Calculated properties

1. SnSi4Ge5 in I-4, Al substituting for Si, 1 in 12: LDA lattice parameter a 8.906 angstrom, cell parameter along the c axis 5.603 angstrom, ⟨d⟩ from the doped site to its 4 NNs 2.444 angstrom, volume change per atom 0.738 %
2. KLaTi2O6 in Amm2: PBE lattice parameter a 7.857 angstrom, unit-cell parameter b 5.585 angstrom, cell parameter along the c axis 5.606 angstrom